Within CCSD(T)//ωB97X-D3(BJ), the gas-phase dissociation TiMeF → TiMe + F (remark: not checked against measurements) is found to have a BDE at 0 K of 6.55 eV. a-In-Ga-Zn-O (In:Ga:Zn = 4:2:3) containing an O_i defect (relative to (1/2)O2 with EF at the CB minimum, site whose relaxed q = 0 state is a peroxy group, bonds in Å: first O to Ga 1.92 and Zn 2.08, second O to Zn 1.94 and 1.99) was studied in r²SCAN (remark: a learned potential made the glass; not checked against measurements, and a related check on crystals missed; one site in one model), where its E_form, charge state 0 equals 0.87 eV and its E_form, charge state -2 equals -0.43 eV. The band of the antisymmetric N-H stretch of hydrogen-bonded NH2 bonded to two Si (one mode per cell) at the reacting site after the step N-MoF5* + NH3 → N-MoF4(NH2)* + HF (earlier: MoF6 binds at N-H and loses F as HF; one surface proton had also moved) on β-Si3N4(0001) with 6.0 NH2 and 6.0 NH per nm² (1.5 nm² cell) was studied in GGA-PBEsol (remark: such values missed their lab check in r2SCAN+rVV10; the product may have lower forms), where its harmonic vibrational frequency equals 2854 cm-1. Within r²SCAN, an O atom (bonded to 1 Ga and 2 Zn; 2.69 Å from the defect) at interstitial H (charge -1; as H on metal; nearest metals Zn at 1.6 Å, Zn at 1.7 Å, Zn at 2.5 Å, Zn at 2.9 Å and Zn at 3.1 Å) in low-density amorphous InGaZnO4 (5.53 g/cm³) (remark: such values missed their lab check; a learned potential made the glass; usually not the lowest form at this charge; includes a lasting rearrangement of the glass; the sign means little, as η is near 1) is found to have a nuclear quadrupole coupling constant C_Q of ¹⁷O of 4.64 MHz and an asymmetry parameter of the nuclear quadrupole interaction of 0.98. Within r²SCAN, a free-standing (100) slab, 0.56 nm thick, of PtSi in No. 62 (8 atomic layers thick, Si surface and Pt subsurface layers on each side, 0.96 Å apart before relaxation) is found to have a relaxed interlayer distance between layers 1 and 2 from the top of 0.762 Å, a relaxed interlayer distance between layers 2 and 3 from the top of 0.188 Å and a relaxed interlayer distance between layers 3 and 4 from the top of 0.906 Å. a single gas-phase pair of neutral Br and Ta atoms (lowest electronic state found, unrestricted calculation) was studied in scalar-relativistic PBE0 (remark: unlike r2SCAN's), where its number of unpaired electrons (nα − nβ) at r = 2 Å equals 2. CsCl-type AgCd was studied in LAK (remark: not checked against measurements; the lattice has imaginary phonons at 295 K in one or more functionals), where its ρ₀λ figure of merit in the constant-mean-free-path approximation equals 9.13 ×10⁻¹⁶ Ω m². Within r²SCAN-D4//PBE0-D3(BJ), the gas-phase reaction Ru(EtCp)Me(CO)2 + NH3 → Ru(EtCp)(NH2)(CO)2 + CH4 (remark: not checked against measurements) is found to have a reaction enthalpy at 298 K of 3.2 kJ/mol. a perovskite (SrTiO3)_4 cell with 1 Sr missing and W occupying 1 of the Ti positions (lowest-energy configuration found, zero stress, space group P1, pseudocubic axes with a ≤ b ≤ c) was studied in DFT-LDA (remark: the same calculation in PBEsol on the r2SCAN+rVV10 structure missed its lab check), where its ion-clamped dielectric constant in the a direction equals 6.34, its optical dielectric constant along the b axis equals 6.44 and its electronic (ion-clamped) permittivity along c equals 6.13. Within ωB97M-V//r²SCAN+rVV10, SiH3/a-SiO2 with 4.1 surface OH groups per nm² (adsorbed without dissociation, 0.69/nm²) (remark: the same calculation in r2SCAN+rVV10 missed its lab check; one small patch, and a learned potential made the glass; the surface is metastable, as it has a lower form) is found to have a ΔE_ads (negative means binding) of -0.29 eV. Within TASK, interstitial hydrogen near the interface between Al2O3 and Si(001) (0.2 Å into the Si from interface 2, the lower (001) face of Si against Al2O3, bonded to 1 O at charge +1, bonded to 1 Si at charge -1) (remark: one site in one model; the same calculation in HSE06 missed its lab check) is found to have an effective correlation energy U (negative for negative-U behavior), charge state 0 of -0.27 eV. Within PBEsol (partly with r²SCAN force constants) + T-matrix and Boltzmann transport, Zn on Ga's site in beta-Ga2O3 in C2/m (tetrahedral Ga site, charge -1, no free-carrier scattering, 1e20 defects/cm³, 300 K, relaxation-time approximation) (remark: the same calculation in r2SCAN missed its lab check on dopants that give free carriers; the defect's scattering is probably a little low) is found to have a frequency up to which the spectral thermal conductivity integrates to 50% of κ_lat of 2.2 THz and a phonon mean free path Λ corresponding to a normalized cumulative thermal conductivity of 50% of 74 nm. the gas-phase reaction TiBr(OMe)3 → TiBr(OMe)2 + OMe was studied in a collision-limit estimate on CCSD(T)//PBE0-D3(BJ) (remark: not checked against measurements), where its log10(k∞,max/s⁻¹) at 200 °C equals -24.2, its log10(k∞,max/s⁻¹) at 300 °C equals -16.5 and its log10(k∞,max/s⁻¹) at 400 °C equals -11.0. Within r²SCAN+rVV10, polar orthorhombic (space group No. 29) ZrO2 co-substituted with La (6.25% of cation sites) and Si (3.12% of cation sites) plus compensating O-site vacancies (1.56% of O sites) (unstressed, one Zr29La2SiO63 special quasi-random structure, single-domain, long axis labelled 1, positive 3 along the polarization relative to the fluorite parent phase) (remark: not checked against measurements) is found to have a piezoelectric strain coefficient d33,f of a laterally clamped film, along c of -6.15 pm/V. the dissociation of MoFCl5 into MoCl5 and F in the gas phase was studied in r²SCAN-D4//ωB97X-D3(BJ) (remark: not checked against measurements), where its BDE at 0 K equals 3.25 eV. the protonolysis reaction SiHCl3(g) + CH3CH(CH3)OH(g) → SiCl3OCH(CH3)2(g) + H2(g) was studied in r²SCAN-D4//ωB97X-D3(BJ) (remark: the same calculation in ωB97M-V missed its lab check on activation energies), where its activation enthalpy at 298 K relative to the separated reactants on the singlet surface equals 93.6 kJ/mol.